{"compound": "CdInPSe", "space_group": "R3m, No. 160", "system": "O_P defect, optimal growth conditions for forming the defect", "method": "r²SCAN+rVV10 with HSE06 band edges", "midgap formation energy [eV]": 1.48}
{"compound": "scandium orthoniobate", "space_group": "Pnc2, No. 30", "system": "V_O defect, 4c position, (x, y, z) = (0.19, 0.21, 0.29), growth chemical potentials minimizing the defect's E_form", "method": "r²SCAN with HSE06 band edges", "remark": "further charges may be stable", "midgap formation energy [eV]": -0.20}